- AsB (F-43m), B-site Au in the core of the 30° B-core Shockley partial, Burgers vector 1/6⟨112⟩, line along ⟨110⟩, glide plane (111), core structure: glide set, with its core atoms paired along the line, one defect per 13.5 Å of line: DFT-r2SCAN nearest-neighbour distance of Au in the bulk, charge state -1 2.35 Å, q_Löwdin(Au), bulk, defect charge -1 0.70 e, local magnetic moment of Au in the bulk host, charge state -1 (Hirshfeld partitioning) 0.22 μB